tetragonal iron nickel zinc nitride (FeNi2ZnN) (P4/mmm, #123) | DFT (r2SCAN) | Fe 3d PDOS at EF (states/eV/Fe atom) 0.44 | Ni 3d PDOS at EF (states/eV/Ni atom) 0.51 | Zn 3d PDOS at EF (states/eV/Zn atom) 0.007 | N 2p PDOS at EF (states/eV/N atom) 0.15